Calculated properties

YTiCl6 in Fm-3m by r²SCAN -> average volume per atom 31.9 A^3/atom
Sr3SnSe in Pm-3m, no. 221 by optB88-vdW -> average volume per atom 38.6 A^3/atom
Hf3C2Sb in P63/mmc, no. 194, (0001) in-plane biaxial strain of +1.5%, no out-of-plane cell relaxation by SevenNet-l3i5 (machine-learned potential) -> strain energy 8.136 meV atom⁻¹, mean in-plane normal stress in the tension-positive convention 5.254 GPa
ordered Mg0.8Zn0.2S0.2Se0.8 in P1, no. 1, uniaxial strain ε = -2% along [001] by r²SCAN -> conduction-band effective mass 0.21 mₑ
Ta2FeIr3 in Cmmm, no. 65 by PBEsol -> average volume per atom 14.4 A^3/atom
YPd4Cu2In in R-3m, no. 166 by r²SCAN -> heat of formation -0.50 eV atom⁻¹
Cu4AgAl5 in P4/mmm, no. 123, +2.4% uniaxial deformation along [110], cell otherwise fixed by r²SCAN (remark: doubtful: the k-mesh, or the interpolation on it, may be too coarse) -> d_min(Cu–first shell) 2.556 Å, maximum first-shell Cu–neighbour separation r_max 2.856 Å
half-Heusler NbIrGe by PET-OMat-S (machine-learned potential) -> longitudinal sound velocity v_l (polycrystalline) 5.144 km s⁻¹, aggregate shear-wave velocity V_S 2.585 km s⁻¹, Debye temperature from elastic constants 327.5 K